Simulation summary

compound & functional & energy difference ΔE with respect to the starting configuration [eV] \\
\hline
Si: silicon with 1 F and 2 Si added, structure 3dae2d & r²SCAN & -1.80 \\